When a hafnium vacancy defect (VHf) in monoclinic hafnium dioxide [No. 14] (charge -3, spin 1/2, about C1 symmetry, nucleus: O with 4 Hf at 2.17 to 2.29 Å and 1 O at 2.20 Å, 2.2 Å from the atom with the most spin) is calculated with HSE06 hybrid DFT (remark: this charge is never the stable one), the p-orbital spin population in the atom's PAW sphere is 0.169 electrons.
When interstitial Na in alpha-quartz SiO2 [P3221] (charge 0, spin 1/2, about C1 symmetry, nucleus: O with 2 Si at 1.60 to 1.72 Å and 1 Na at 2.18 Å, 1.72 Å from the atom with the most spin) is calculated with HSE06 hybrid DFT (remark: this charge is never the stable one), the p-orbital spin population in the atom's PAW sphere is 0.010 electrons.
We ran HSE06 hybrid DFT on the complex formed by a hydrogen interstitial and a hydrogen interstitial (H_{i}–H_{i}) in α-aluminium oxide (charge +1, spin 1/2, about C1 symmetry, nucleus: O with 4 Al at 1.86 to 2.00 Å and 2 H at 1.99 to 2.12 Å, 2.12 Å from the atom with the most spin) (remark: this charge is never the stable one) and found that its p-orbital spin population in the atom's PAW sphere is 0.042 electrons.